Calculated properties

Within DFT-r2SCAN, Rb₂NaAu₂ [C2/c] is found to have a volumetric mass density of 5.54 g/cm^3, a formation energy with respect to competing phases of 22 meV atom⁻¹, an energy of cohesion of 2.15 eV per atom and a total DOS at the Fermi energy of 0.31 per eV per atom.
Sr₄CoNbO₈ [Cmmm] was studied in r2SCAN+rVV10, where its volume per atom equals 13.3 Å³/atom.
Within DFT-HSE06, V₃O₇(OH) [P2₁/m] is found to have a computed lowest direct bandgap of 3.55 eV.
Within r2SCAN+rVV10, Zr₃AlO [Pm3̄m] is found to have a shear modulus of 7 GPa and a Young's modulus of 21 GPa.
stannite Cu₂ZnSiTe₄ [I4̄2m] was studied in derived from HSE06, and from the study of doping limits (r2SCAN, against HSE06's band edges), where its energy difference between the n-type and p-type doping limits equals 0.46 eV.
Bi₈HgCd₇Se₂₀ [P3m1] (nonmagnetic calculation) was studied in r2SCAN+rVV10, where its E_f equals -0.52 eV per atom.
fluoralforsite (barium fluoride phosphate) was studied in r2SCAN+rVV10, where its E_f equals -3.28 eV per atom.
Within r2SCAN, over all directions, HfSiTe4 [Cmc21] is found to have an electron effective mass of 0.44 m0.
Within DFT (LDA), BaYMg₁₇ [R3m] is found to have a volumetric mass density of 2.35 g/cm^3, a formation energy with respect to competing phases of 19 meV atom⁻¹ and a total DOS at the Fermi energy of 0.50 per eV per atom.
Within DFT-r2SCAN, SrTm₂O₄ [Pnma] (remark: 4f moments left out) is found to have a net spin moment of 0.00 μ_B/atom.
Within DFT-PBEsol, an orthorhombic CaVO₃(021) slab is found to have a specific surface energy of 1.28 J/m^2.
NiTi₆N₄ [Cmcm] was studied in DFT-r2SCAN, where its volumetric mass density equals 5.55 g/cm^3, its formation energy with respect to competing phases equals 2 meV atom⁻¹, its energy of cohesion equals 6.29 eV per atom and its total DOS at the Fermi energy equals 0.47 per eV per atom.
Zr3Cu4Ge4 [Immm] was studied in DFT-PBEsol, where its E_f equals -0.55 eV per atom.
LiTa₃O₈ [Cmmm] was studied in DFT-HSE06, where its net spin moment equals 0.00 μ_B/atom.
Within DFT-r2SCAN, a Na₂HgO₂(211) slab [I4/mmm] is found to have a specific surface energy of 0.42 J/m^2.
Hf₄TaN₄ [I4/m] (partner: Ag(001)) was studied in DFT-r2SCAN, where its r2SCAN work of adhesion to Ag(001) equals 1.47 J/m^2.